At the PBE0-D3(BJ)//ωB97X-D3(BJ) level, the exit-channel complex of the gas-phase RuCl4 + SiCl3 → RuCl3 + SiCl4 abstraction (doublet state) (remark: not checked against measurements; a ground state's spin is unsure) shows an enthalpy at 298 K relative to the separated reactants of -196.3 kJ/mol.
At the r2SCAN-D4//ωB97X-D3(BJ) level, the precursor complex for the gas-phase SiHCl$_{3}$ + SiH$_{2}$ → SiH$_{3}$SiCl$_{3}$ insertion (singlet state) (remark: not checked against measurements) shows an enthalpy at 298 K relative to the separated reactants of -37.6 kJ/mol.
According to ωB97M-V//ωB97X-D3(BJ), the entrance-channel complex of the gas-phase IrF$_{6}$ + Al(CH$_{3}$)$_{2}$Cl → IrClF$_{5}$ + Al(CH$_{3}$)$_{2}$F exchange reaction (multiplicity = 4) (remark: not checked against measurements; strong spin-orbit coupling is left out) has an enthalpy at 298 K relative to the separated reactants of -195.9 kJ/mol.
According to ωB97M-V//ωB97X-D3(BJ), the reactant complex of the gas-phase protolysis WOCl4 + (CH3)3CNH2 → WO((CH3)3CNH)Cl3 + HCl (singlet state) (remark: not checked against measurements) has an enthalpy at 298 K relative to the separated reactants of -102.6 kJ/mol.
According to PW6B95-D3(BJ)//ωB97X-D3(BJ), the post-reaction complex for the gas-phase ligand metathesis TaF$_{5}$ + AlI$_{3}$ → TaF$_{4}$I + AlFI$_{2}$ (singlet state) (remark: not checked against measurements) has an enthalpy at 298 K relative to the separated reactants of -123.8 kJ/mol.
According to PBE0-D3(BJ)//ωB97X-D3(BJ), an intermediate of the gas-phase ligand exchange TiF4 + AlI3 → TiF3I + AlFI2 (singlet, with both the old and the new bonds) (remark: not checked against measurements) has an enthalpy at 298 K relative to the separated reactants of -61.4 kJ/mol.
According to PW6B95-D3(BJ)//ωB97X-D3(BJ), the reactant complex of the gas-phase abstraction Ir(EtCp)(cod) + OH → Ir(cyclo[C(CHCH3)CHCHCHCH])(cod) + H2O (doublet; cod: 1,5-cyclooctadiene) (remark: not checked against measurements) has an enthalpy at 298 K relative to the separated reactants of -100.7 kJ/mol.
At the ωB97M-V//ωB97X-D3(BJ) level, the product complex of the gas-phase protolysis IrCp(CO)2 + N2H4 → Ir(NH2NH)(CO)2 + CpH (singlet) (remark: not checked against measurements) shows an enthalpy at 298 K relative to the separated reactants of 74.8 kJ/mol.
According to PBE0-D3(BJ)//ωB97X-D3(BJ), the encounter complex in the gas-phase protolytic reaction of SiF$_{4}$ with N$_{2}$H$_{4}$ yielding SiF$_{3}$NHNH$_{2}$ and HF (singlet state) (remark: not checked against measurements) has an enthalpy at 298 K relative to the separated reactants of -45.6 kJ/mol.
At the r2SCAN-D4//ωB97X-D3(BJ) level, the reactant complex of the gas-phase reaction Al(CH3CH(CH3)O)(CH3)2 + HOSiH2OSiH2OH → Al(OSiH2OSiH2OH)(CH3)2 + CH3CH(CH3)OH (singlet; second reactant: a molecular model of a pair of neighbouring silanols; surface modeled: silica) (remark: not checked against measurements) shows an enthalpy at 298 K relative to the separated reactants of -116.3 kJ/mol.
At the ωB97M-V//ωB97X-D3(BJ) level, an intermediate of the gas-phase ligand exchange Cu(Me-amd) + Zn(C2H5)2 → Cu(C2H5) + Zn(Me-amd)(C2H5) (singlet, with both the old and the new bonds; Me-amd: N,N'-dimethylacetamidinate) (remark: not checked against measurements) shows an enthalpy at 298 K relative to the separated reactants of -186.9 kJ/mol.
At the r2SCAN-D4//ωB97X-D3(BJ) level, the reactant complex of the gas-phase oxidative addition CoCp(CO) + CH3CH2I → Co(C2H5)CpI(CO) (triplet state) (remark: not checked against measurements) shows an enthalpy at 298 K relative to the separated reactants of -34.7 kJ/mol.
At the PW6B95-D3(BJ)//ωB97X-D3(BJ) level, the reactant complex of the gas-phase protolysis MoH2Cp2 + HI → MoHCp2I + H2 (singlet state) (remark: not checked against measurements) shows an enthalpy at 298 K relative to the separated reactants of -31.4 kJ/mol.
According to ωB97M-V//ωB97X-D3(BJ), the encounter complex in the gas-phase protolytic reaction of TaI$_{5}$ with N$_{2}$H$_{4}$ yielding Ta(NH$_{2}$NH)I$_{4}$ and HI (singlet state) (remark: not checked against measurements) has an enthalpy at 298 K relative to the separated reactants of -120.5 kJ/mol.
According to PW6B95-D3(BJ)//ωB97X-D3(BJ), the reactant-complex minimum on the gas-phase potential energy surface for WCl$_{5}$ + B(OH)(OSiH$_{3}$)$_{2}$ → W(OB(OSiH$_{3}$)$_{2}$)Cl$_{4}$ + HCl (doublet; second reactant: a molecular model of boron's hydroxyl; surface modeled: silica) (remark: not checked against measurements; strong spin-orbit coupling is left out) has an enthalpy at 298 K relative to the separated reactants of -58.9 kJ/mol.
At the PW6B95-D3(BJ)//ωB97X-D3(BJ) level, the reactant complex for gas-phase oxidative addition of CH$_{3}$CH$_{2}$I to RhCl(CO) to give Rh(C$_{2}$H$_{5}$)ClI(CO) (triplet state) (remark: not checked against measurements) shows an enthalpy at 298 K relative to the separated reactants of -70.3 kJ/mol.
According to ωB97M-V//ωB97X-D3(BJ), the reactant complex of the gas-phase ligand exchange Al(CH3CH(CH3)O)(CH3)2 + SiH2Cl2 → Al(CH3)2Cl + SiH2ClOCH(CH3)2 (singlet state) (remark: not checked against measurements) has an enthalpy at 298 K relative to the separated reactants of -49.1 kJ/mol.
According to PBE0-D3(BJ)//ωB97X-D3(BJ), the product complex of the gas-phase silylation Ti(N(CH3)2)4 + SiH4 → Ti(N(CH3)2)3(SiH3) + HN(CH3)2 (singlet state) (remark: not checked against measurements) has an enthalpy at 298 K relative to the separated reactants of 32.6 kJ/mol.
At the PBE0-D3(BJ)//ωB97X-D3(BJ) level, the reactant complex of the gas-phase oxidative addition Rh(acac)(CO) + CH3CH2I → Rh(C2H5)(acac)I(CO) (singlet; acac: acetylacetonate) (remark: not checked against measurements) shows an enthalpy at 298 K relative to the separated reactants of -118.6 kJ/mol.
At the r2SCAN-D4//ωB97X-D3(BJ) level, the product complex of the gas-phase ligand exchange IrCl(CO)3 + Al(CH3)3 → Ir(CH3)(CO)3 + Al(CH3)2Cl (singlet) (remark: not checked against measurements) shows an enthalpy at 298 K relative to the separated reactants of -126.6 kJ/mol.
According to PW6B95-D3(BJ)//ωB97X-D3(BJ), the reactant-complex minimum on the gas-phase potential energy surface for HfI$_{4}$ + Si(OH)(OSiH$_{3}$)$_{3}$ → Hf(OSi(OSiH$_{3}$)$_{3}$)I3 + HI (singlet; second reactant: a molecular model of a lone silanol; surface modeled: silica) (remark: not checked against measurements) has an enthalpy at 298 K relative to the separated reactants of -97.4 kJ/mol.
According to PW6B95-D3(BJ)//ωB97X-D3(BJ), the reactant complex of the gas-phase reaction MoO2Br2 + SiH3OH → MoO(OSiH3)(OH)Br2 (singlet; second reactant: a molecular model of a lone silanol, in its smallest model; surface modeled: silica) (remark: not checked against measurements) has an enthalpy at 298 K relative to the separated reactants of -31.0 kJ/mol.
According to PW6B95-D3(BJ)//ωB97X-D3(BJ), the product complex of the gas-phase ligand exchange Pt(MeCp)(CH3)3 + AlH(CH3)2 → PtH(MeCp)(CH3)2 + Al(CH3)3 (singlet) (remark: not checked against measurements) has an enthalpy at 298 K relative to the separated reactants of -104.4 kJ/mol.
According to PW6B95-D3(BJ)//ωB97X-D3(BJ), the reactant complex of the gas-phase reaction MoH2Cp2 + Si(OH)2(OSiH3)2 → MoH(OSi(OH)(OSiH3)2)Cp2 + H2 (singlet; second reactant: a molecular model of a geminal silanol; surface modeled: silica) (remark: not checked against measurements) has an enthalpy at 298 K relative to the separated reactants of -47.9 kJ/mol.
According to PBE0-D3(BJ)//ωB97X-D3(BJ), the post-reaction complex for the gas-phase ligand metathesis MoOCl$_{3}$ + AlH$_{3}$ → MoH(O)Cl$_{2}$ + AlH$_{2}$Cl (multiplicity = 2) (remark: not checked against measurements) has an enthalpy at 298 K relative to the separated reactants of -208.2 kJ/mol.
At the PBE0-D3(BJ)//ωB97X-D3(BJ) level, the reactant complex of the gas-phase silylation AlF3 + Si2H6 → Al(SiH3)F2 + SiH3F (singlet) (remark: not checked against measurements) shows an enthalpy at 298 K relative to the separated reactants of -40.6 kJ/mol.
At the ωB97M-V//ωB97X-D3(BJ) level, the reactant complex of the gas-phase oxidative addition Rh(MeCp) + NH3 → RhH(MeCp)(NH2) (triplet state) (remark: not checked against measurements) shows an enthalpy at 298 K relative to the separated reactants of -100.1 kJ/mol.
At the ωB97M-V//ωB97X-D3(BJ) level, the reactant complex of the gas-phase abstraction PtCl2(CO)2 + CH3 → PtCl(CO)2 + CH3Cl (doublet) (remark: not checked against measurements; strong spin-orbit coupling is left out) shows an enthalpy at 298 K relative to the separated reactants of -24.1 kJ/mol.
According to ωB97M-V//ωB97X-D3(BJ), the reactant complex of the gas-phase abstraction Ru(cymene)(chd) + H → Ru(cyclo[C(CH(CH2)(CH3))CHCHC(CH3)CHCH])(chd) + H2 (doublet; chd: 1,3-cyclohexadiene, cymene: p-cymene) (remark: not checked against measurements) has an enthalpy at 298 K relative to the separated reactants of -78.8 kJ/mol.
According to PBE0-D3(BJ)//ωB97X-D3(BJ), the entrance-channel complex of the gas-phase TaF$_{5}$ + SiH$_{2}$Cl$_{2}$ → TaClF$_{4}$ + SiH$_{2}$ClF exchange reaction (singlet state) (remark: not checked against measurements) has an enthalpy at 298 K relative to the separated reactants of -25.3 kJ/mol.
At the r2SCAN-D4//ωB97X-D3(BJ) level, an intermediate of the gas-phase ligand exchange TaF5 + AlCl3 → TaClF4 + AlCl2F (singlet, with both the old and the new bonds) (remark: not checked against measurements) shows an enthalpy at 298 K relative to the separated reactants of -126.3 kJ/mol.
According to ωB97M-V//ωB97X-D3(BJ), an intermediate of the gas-phase ligand exchange AlH(CH3)2 + AlCl3 → AlH(CH3)Cl + Al(CH3)Cl2 (singlet, with both the old and the new bonds) (remark: not checked against measurements) has an enthalpy at 298 K relative to the separated reactants of -118.4 kJ/mol.